DFT results

Formula & Functional & Remark & log10 k$_{fwd}$ (s⁻¹ per site, unit coverages) at 200 °C & log10 k$_{fwd}$ (s⁻¹ per site, unit coverages) at 300 °C & log10 k$_{fwd}$ (s⁻¹ per site, unit coverages) at 400 °C \\
\hline
reaction RhCp(CO)2* + O* → Rh(CO)2* + cyclo[CH(O)CHCHCHCH]* on Rh(100) & harmonic transition-state theory on RPBE//rev-vdW-DF2 & an adsorbate's ring lies on the surface, and has nearly left its metal; the path's real top is probably higher; only an estimate, as no saddle converged & 0.4 & 2.4 & 3.9 \\